Simulation summary

compound & theory & remark & segregation energy from its most stable site in bulk Ir (negative if bound) [eV] \\
\hline
hydrogen diffusion along the Σ11 (113)[1-10] symmetric tilt grain boundary in face-centered cubic iridium & GGA-PBEsol & the same calculation in r2SCAN missed its lab check & -0.38 \\